Calculated properties

According to MACE-MPA-0+D3(BJ) (machine-learned potential), tetragonal Ba₄HfSnPb₂O₁₂ (I4/mmm) has a shear modulus (Hill average) of 71.27 GPa, a Young's modulus (Hill average) of 180.1 GPa and a highest zone-centre vibration of the computed cell of 717.5 cm⁻¹.

At the HSE06@PBE level, hexagonal Mg₂PCl (P6̄m2) shows a calculated band gap of 2.04 eV.

At the r²SCAN level, a (100) slab of orthorhombic PdSeS (Pca2₁) (thickness t = 8.8 Å) shows an ionization energy of 5.45 eV.

According to r²SCAN, CsCl-type CsBr (Pm3̄m) has a shear modulus (Hill average) of 9.45 GPa, a Young's modulus (Hill average) of 23.59 GPa, an elastic constant C11 of 30.76 GPa, an elastic constant C12 of 8.01 GPa, an elastic constant C44 of 8.35 GPa and a Poisson's ratio (Hill average) of 0.248. In the lab, it shows a shear modulus of 8.8 GPa, a Young's modulus of 23 GPa (cubic, 293 K, polycrystalline average calculated from single-crystal elastic data), a C11 of 30 GPa (300 K), a C12 of 8.07 GPa (CsCl type, single crystal, 298 K), a C44 of 7.5 GPa (CsCl type, single crystal, 298 K) and a Poisson's ratio of 0.262 (polycrystal, 260 K, Hill average computed from single-crystal elastic constants).